First-principles data

- surface reaction MoO2(CH3)I* + H* ⟶ MoO2I* + CH4* on the Mo(321) slab: harmonic transition-state theory on optB88-vdW//rev-vdW-DF2 (remark: the same calculation in rev-vdW-DF2 missed its lab check on barriers; only an estimate, as no saddle converged) log10 of the forward rate constant in s⁻¹ (200 °C, per site at unit coverages) -2.6, log10 of the forward rate constant in s⁻¹ (300 °C, per site at unit coverages) 0.2, log10 of the forward rate constant in s⁻¹ (400 °C, per site at unit coverages) 2.2, log10 of the backward rate constant in s⁻¹ (300 °C, per site at unit coverages) 4.7
- the reaction Ru(tmm)* → Ru(CH2C(CH)CH2)* + H* on Ru(0001), tmm: trimethylenemethane: harmonic transition-state theory on RPBE//rev-vdW-DF2 log10 of the forward rate constant in s⁻¹ (200 °C) 9.7, log10 of the forward rate constant in s⁻¹ (300 °C) 10.3, log10 of the forward rate constant in s⁻¹ (400 °C) 10.7, log10 of the backward rate constant in s⁻¹ (300 °C, per site at unit coverages) 6.7
- H-transfer step from adsorbed NH2N to the Rh(211) surface, NH2N* → NHN* + H*: harmonic transition-state theory on RPBE//rev-vdW-DF2 log10 of the forward rate constant in s⁻¹ (200 °C) 7.2, log10 of the forward rate constant in s⁻¹ (300 °C) 8.1, log10 of the forward rate constant in s⁻¹ (400 °C) 8.7, log10 of the backward rate constant in s⁻¹ (300 °C, per site at unit coverages) 6.3